Calculated properties

Crystal	Space group	System	Method	Remark	Result
InGaF4	C2/c, no. 15	-	HSE06	-	theoretical energy gap 2.87 eV
HfMnP	Pnma, no. 62	-	r2SCAN	metallic, and in good metals electrons carry most of the heat	B/G ratio 1.49; longitudinal sound velocity 5.73 km/s; transverse sound velocity 3.41 km/s; average acoustic velocity 3.78 km/s; TD 463 K; lower limit of lattice thermal conductivity 1.2 W/m·K
RbLiPu2Se4	Cmcm, no. 63	-	r2SCAN+rVV10	-	a-axis hole mass mh,a 2.0 m₀; mh* (∥ c) 3.9 m₀
Au7Bi2	R-3m, no. 166	-	r2SCAN	-	imaginary part of the interband dielectric function at 0.5 eV 79; imaginary part of the interband dielectric function at 0.75 eV 63; imaginary part of the interband dielectric function at 1 eV 43; imaginary part of the interband dielectric function at 1.25 eV 36; imaginary part of the interband dielectric function at 1.5 eV 39; imaginary part of the interband dielectric function at 2 eV 22
TlNdS2	R-3m	-	r2SCAN+rVV10	-	average electron effective mass 0.86 m₀
CrFeZn2	P4mm, no. 99	-	r2SCAN	-	net magnetization 0.67 μB/atom
ZnNiTe3O8	C2, no. 5	-	r2SCAN+U	-	m*_DOS (electrons) 3.9 m₀; electron effective density of states (Nc) at 300 K 1.9e+20 cm⁻³; CB1–CB2 separation within the CBM spin channel 0.03 eV; valence-band hole effective mass 10 m₀; valence-band density-of-states effective mass 7.3 m₀; effective valence band density of states (300 K) 5e+20 cm⁻³
Ba3Ir2O9	R-3c, no. 167	-	HSE06	-	theoretical Eg^dir 2.35 eV
Cs2AmBr6	P-3m1, no. 164	-	r2SCAN+rVV10	-	occupation n_5p per Cs atom 6.0; mean energy of the filled cesium 5p states measured from the valence band edge -6.94 eV; occupation n_6d per Am atom 2.2; occupation n_5f per Am atom 6.1; mean energy of the filled americium 5f states measured from the valence band edge -1.42 eV; occupation n_4p per Br atom 5.4
YMnNi4	F-43m	-	r2SCAN	-	elastic stiffness C11 214 GPa; elastic stiffness C12 113 GPa; elastic stiffness C44 66.3 GPa
Ti8Ge2Sb	C2/m, no. 12	-	r2SCAN	-	bulk modulus B0 121 GPa
Pd3Bi2Se	C2/c, no. 15	-	r2SCAN	-	real part ε1 of the complex permittivity for 633 nm light -10; imaginary part of the relative permittivity at 633 nm 25
YPt2Zn	R-3m, no. 166	-	r2SCAN	-	reflectivity for light of wavelength 450 nm 50 %; reflectivity for light of wavelength 550 nm 55 %; reflectivity for light of wavelength 633 nm 59 %; reflectivity for light of wavelength 650 nm 60 %
Nb2RhSi2	C2/m, no. 12	-	r2SCAN	-	bulk modulus B0 216 GPa
C18H17NO4	P21, no. 4	-	r2SCAN+rVV10	-	average C Bader charge 0.27 e; average H Bader charge 0.07 e; average O Bader charge -1.18 e; average N Bader charge -1.26 e
C15H18ClNO4S	P21	-	r2SCAN+rVV10 shifted to the HSE06 gap	-	long-wavelength refractive index 1.68; electronic dielectric constant 2.81; refractive index at 589 nm 1.70; birefringence Δn at long wavelengths 0.141; birefringence Δn at 589 nm 0.160; Abbe number 34
Ba4La2RuSbO12	C2/m, no. 12	-	r2SCAN	-	average electron effective mass 2.90 m₀
Ti3SnH2	Ama2, no. 40	119Sn Mössbauer spectrum	r2SCAN	-	δ(Sn) relative to CaSnO3 or SnO2 1.52 mm/s; electric quadrupole splitting at the tin nucleus -0.14 mm/s; electric field gradient (EFG) Vzz at tin nuclei 1.58 ×10²¹ V/m²; electric field gradient asymmetry η at the tin nucleus 0.43
SrCa2ZnO4	Cmcm, no. 63	-	r2SCAN	-	cell volume per atom 14.1 A^3/atom
BaCa2Al	P4mm, no. 99	-	r2SCAN	-	N_5d(EF) of Ba in states/(eV·Ba atom) 0.66; N_3d(EF) of Ca in states/(eV·Ca atom) 0.39; N_3p(EF) of Al in states/(eV·Al atom) 0.54
Na2FeH2F8	C2/m, no. 12	-	r2SCAN+U	-	local magnetic moment on Fe 3.30 μB
K3UGe2O8	P-3m1, no. 164	-	HSE06	-	theoretical energy gap 3.84 eV
LaMg2CuAu4	R-3m, no. 166	-	r2SCAN	-	cell volume per atom 19.8 A^3/atom
CsBaUSe4	Cmcm, no. 63	-	r2SCAN+rVV10	-	nearest-neighbour bond length d(U–Se) 2.64 angstrom; nearest-neighbour bond length d(Ba–Se) 3.30 angstrom; nearest-neighbour bond length d(Cs–Se) 3.38 angstrom
Zn2CoTa2O8	C2/c	-	HSE06	-	theoretical Eg^dir 4.38 eV; theoretical SOC-corrected band gap 4.18 eV
Rb2Np2ZrS6	C2/m, no. 12	-	r2SCAN+rVV10 shifted to the HSE06 gap	-	long-wavelength refractive index 2.61; electronic dielectric constant 6.79; refractive index at 589 nm 2.41; birefringence Δn at long wavelengths 0.709; birefringence Δn at 589 nm 0.591; energy at which direct absorption first reaches 1 per micrometre 1.44 eV
YCrSb3	Pbcm	-	r2SCAN	-	⟨V_Bader⟩(Y) 16.7 Å3; ⟨V_Bader⟩(Cr) 13.0 Å3; ⟨V_Bader⟩(Sb) 30.7 Å3
HfPdAs	I4/mmm, no. 139	-	r2SCAN	-	unscreened free-carrier plasma energy ħω_p 3.58 eV; minimum unscreened plasma energy over polarizations 3.47 eV; lowest plasmon frequency 18.26 eV; absorptance averaged over the solar spectrum in the opaque limit 47 %; daylight transmittance of a 10 nm film 22 %; bandwidth of hyperbolic dispersion 0.00 eV
Mg2Ag3Zn	Cmmm	-	r2SCAN	-	reflectance dip wavelength 590 nm; reflectance R(λ_dip) 53 %
CsAg2SbCl6	R3, no. 146	-	HSE06	-	theoretical energy gap 3.92 eV
Fe5Al3B2	P4/mbm, no. 127	-	r2SCAN	-	electric field gradient (EFG) Vzz at boron nuclei -0.53 ×10²¹ V/m²; electric field gradient asymmetry η at the boron nucleus 0.56; abs(CQ) for B 0.518 MHz; highest ν_NQR(B) 0.272 MHz
Ni5Si2	Cccm, no. 66	-	r2SCAN	-	elastic stiffness C11 319 GPa; elastic stiffness C12 178 GPa; elastic stiffness C13 184 GPa; elastic stiffness C22 337 GPa; elastic stiffness C23 131 GPa; elastic stiffness C33 343 GPa